CaHfPb2O6 (P4mm) by HSE06 => ΔHf -2.13 eV atom⁻¹
NbMoPtAl5 (Pmm2) by AM05 (remark: doubtful: it includes the strain energy of another functional's geometry) => ΔHf -0.47 eV atom⁻¹
cubic intermetallic NbNi2 (Fd-3m, cubic) by WC (remark: doubtful: it includes the strain energy of another functional's geometry) => ΔHf -0.20 eV atom⁻¹
cubic intermetallic Pd7Ni (Fm-3m, cubic), spins ferromagnetic by PBEsol => ΔHf 0.02 eV atom⁻¹
tetragonal intermetallic ZrCr2Pd9 (P4/mmm, tetragonal) by PET-OMat-S (machine-learned potential) => ΔHf -0.34 eV atom⁻¹
trigonal NbW3Se6Te2 (P3m1, trigonal) by PET-OMAD-S (machine-learned potential) (remark: doubtful: it includes the strain energy of another functional's geometry) => ΔHf -0.51 eV atom⁻¹
tetragonal TiGeO4 (P-421m, tetragonal) by r2SCAN => ΔHf -2.57 eV atom⁻¹
tetragonal lutetium iron oxide (Lu2FeO4) (I4/mmm, tetragonal) by r2SCAN (remark: doubtful) => ΔHf -2.76 eV atom⁻¹
tetragonal intermetallic La5Cd2Sn (I4/mcm, tetragonal) by PET-OMat-S (machine-learned potential) => ΔHf -0.38 eV atom⁻¹
tetragonal HfTiNi2Cu2In2 (I-4, tetragonal) by LDA (remark: doubtful: it includes the strain energy of another functional's geometry) => ΔHf -0.15 eV atom⁻¹
tetragonal intermetallic TaAu (P4/mmm, tetragonal) by LDA => ΔHf -0.09 eV atom⁻¹
In3Al2P4As (R3m) by HSE06 (remark: doubtful: it includes the strain energy of another functional's geometry) => ΔHf -0.45 eV atom⁻¹
tetragonal Cd4GeSTe4 (I4mm, tetragonal) by SevenNet-0 (machine-learned potential) => ΔHf -0.34 eV atom⁻¹
rhombohedral sodium magnesium copper fluoride (Na2MgCuF6) (R3, rhombohedral) by r2SCAN => ΔHf -2.86 eV atom⁻¹
monoclinic intermetallic PtTi (C2/m, monoclinic) by r2SCAN => ΔHf -0.91 eV atom⁻¹
triclinic ruthenium nitride (RuN4) (P-1, triclinic) by HSE06 => ΔHf 0.61 eV atom⁻¹
orthorhombic strontium titanium tin oxide (Sr2TiSnO6) (Pmm2, orthorhombic) by MACE-MPA-0+D3(BJ) (machine-learned potential) => ΔHf -2.92 eV atom⁻¹
trigonal rubidium zinc cobalt hydride (RbZnCoH6) (P312, trigonal) by r2SCAN => ΔHf -0.16 eV atom⁻¹
monoclinic chromium platinum selenide (CrPt3Se8) (C2/m, monoclinic) by r2SCAN+rVV10 (remark: doubtful: it includes the strain energy of another functional's geometry) => ΔHf -0.49 eV atom⁻¹
tetragonal Zn4BiSe2Cl (I4/mmm, tetragonal) by rSCAN (remark: doubtful: it includes the strain energy of another functional's geometry) => ΔHf -0.32 eV atom⁻¹
monoclinic chromium titanium vanadium nitride (Cr2TiVN4) (Cm, monoclinic) by PET-OMat-S (machine-learned potential) => ΔHf -0.93 eV atom⁻¹
monoclinic calcium titanium tin oxide (Ca2Ti2SnO8) (C2/m, monoclinic) by r2SCAN+D3(BJ)-ATM => ΔHf -3.08 eV atom⁻¹
orthorhombic intermetallic Sc2Co2Zn (Immm, orthorhombic) by AM05 (remark: doubtful: it includes the strain energy of another functional's geometry) => ΔHf -0.32 eV atom⁻¹
BaPt3B (P4mm) by PET-OMat-S (machine-learned potential) => ΔHf -0.45 eV atom⁻¹